Formula; Symmetry; Case; Theory; Remark; Result
orthorhombic Cs2IrOCl5; Cmcm; (0 0 1) surface plane, 4.3 Å film; LDA; -; calculated band gap 0.81 eV
KNaCu2Te2; P-3m1; (11-20) surface, 6.6 Å film; HISS; -; calculated band gap 2.80 eV
HoOH; F-43m; -; MACE-MPA-0 (machine-learned potential); -; energy of formation -2.44 eV/atom
tetragonal Rb2TeBr4I2; I4/m; -; PBEsol; without LO-TO splitting; top optical phonon 184 cm-1
monoclinic Ba2TiO4 (barium orthotitanate); P2_1/c; Lu(Ti) center, 1 in 4; r2SCAN; -; substitution energy 3.65 eV
orthorhombic Ca2TiPt3Si4; C222; Co(Pt) center (4-fold site), 1 in 9; PET-OMat-S (machine-learned potential); -; substitution energy 1.60 eV
CaThI6; R-3; neutral Ca interstitial, 32-atom cell, from the pure elements; PBEsol; -; defect formation energy -0.50 eV
hexagonal NbMoAlC; P6_3mc; Ti(Mo) center, 1 in 8; PBEsol; -; density of states within about 0.4 eV of the Fermi level 0.427 states/eV per atom
cubic La6CSb2; Fm-3m; (1 1 1) surface plane, 17.3 Å film; PBEsol; -; work function 2.86 eV
tetragonal TiNi5Cu2; I4/mmm; neutral V(Cu) center, 32-atom cell; PBEsol; -; density of states within about 0.4 eV of the Fermi level 0.944 states/eV per atom
InGaAl2O6; R3m; Mg substituting for Ga, 1 in 4; r2SCAN+rVV10; -; "calculated widest gap near the Fermi level 3.022 eV; calculated gap between filled and empty levels 0.000 eV"
hexagonal PdNiGe; P-62m; (10-10) surface plane, 5.4 Å film; HSE06; doubtful: it includes the strain energy of another functional's geometry; surface energy 1.62 J/m2